Task: estimate the DD-RSH-CAM result for C4H3F2N [Pbca] (at a pressure of 2 GPa).
Answer: calculated energy gap 6.41 eV

Task: estimate the HSE result for Sr2Zn2As3 [C2/m] (under biaxial strain of -3.6% in the (001) plane, other dimensions fixed).
Answer: calculated energy gap 0.62 eV

Q: What does rev-vdW-DF2 give for rhombohedral Sb2Te3 [R-3m] (+1.2% shear, axes [11-20] and [1-100])?
A: The calculated energy gap is 0.00 eV.
Measurements on unstrained Sb2Te3 (rhombohedral, R-3m) find a band gap of 0.3 eV.

Task: estimate the r2SCANh result for α-HgS (ε_biax = -1.5% in the (11-20) plane).
Answer: calculated energy gap 2.44 eV
Measurements on unstrained HgS (α (cinnabar, hexagonal), P3121) find a band gap of 2.0 eV.

Task: estimate the MS2 result for LuSF [P4/nmm].
Answer: calculated energy gap 1.71 eV

Q: What does LAK give for ScRuAl5 [P4/mmm]?
A: The calculated energy gap is 0.00 eV.

Task: estimate the AM05 result for NaCuBi2O2Se2 [P-4m2].
Answer: calculated energy gap 0.51 eV

Task: estimate the rMGGAC result for Fe2Al [P-3m1].
Answer: calculated energy gap 0.00 eV